Calculations on Se3 Sn2 in R-3m, #166 with rVV10 yield an elastic stiffness constant C33 of 46.73 GPa, an elastic stiffness constant C44 of 2.17 GPa and a ν (Hill average) of 0.418.
With r2SCAN, we obtain for Co2 Pt1 Si4 W2 in P3m1, #156 an elastic stiffness constant C33 of 301.4 GPa, an elastic stiffness constant C44 of 62.61 GPa, a ν (Hill average) of 0.377, a longitudinal sound velocity v_l (polycrystalline) of 5.364 km s⁻¹, a S-wave velocity of the polycrystalline material of 2.381 km s⁻¹ and a Debye temperature from elastic wave velocities of 327.8 K.
Calculations on Na2BeGeSb2 in P3m1 with PBEsol yield an elastic stiffness constant C33 of 38.67 GPa, an elastic stiffness constant C44 of 7.15 GPa, a median photon energy of the optical transitions of 2.669 eV, a ν (Hill average) of 0.277, a longitudinal sound velocity v_l (polycrystalline) of 3.713 km s⁻¹ and a S-wave velocity of the polycrystalline material of 2.062 km s⁻¹.
Calculations on Ag8 Bi1 Ca2 Sb1 in P-4m2, #115 with PBEsol yield an elastic stiffness constant C33 of 107.3 GPa, an elastic stiffness constant C44 of 33.85 GPa, a ν (Hill average) of 0.349, a longitudinal sound velocity v_l (polycrystalline) of 3.703 km s⁻¹, a S-wave velocity of the polycrystalline material of 1.782 km s⁻¹ and a Debye temperature from elastic wave velocities of 218.1 K.
Calculations on Co3 Ni1 Si4 Zr2 in P-4m2, #115 with LDA yield an elastic stiffness constant C33 of 348.8 GPa, an elastic stiffness constant C44 of 122.8 GPa, a largest on-site spin moment of 0.000 μ_B, a ν (Hill average) of 0.271, a longitudinal sound velocity v_l (polycrystalline) of 7.215 km s⁻¹ and a S-wave velocity of the polycrystalline material of 4.042 km s⁻¹.
Calculations on Al1 Br4 Cu1 in I-4, #82 (in the CuGaBr4 lattice) with r2SCAN yield an elastic stiffness constant C33 of 22.62 GPa, an elastic stiffness constant C44 of 11.96 GPa, a ν (Hill average) of 0.210, a longitudinal sound velocity v_l (polycrystalline) of 2.272 km s⁻¹, a S-wave velocity of the polycrystalline material of 1.377 km s⁻¹ and a Debye temperature from elastic wave velocities of 146.2 K.
With r2SCAN+D3(BJ), we obtain for Mo1 Se7 Te1 W3 in P3m1, #156 an elastic stiffness constant C33 of 52.30 GPa, an elastic stiffness constant C44 of 17.16 GPa and a ν (Hill average) of 0.206.
Calculations on Cu1 Lu1 O2 in R-3m, #166 with PBEsol yield an elastic stiffness constant C33 of 320.9 GPa, an elastic stiffness constant C44 of 14.65 GPa and a ν (Hill average) of 0.371.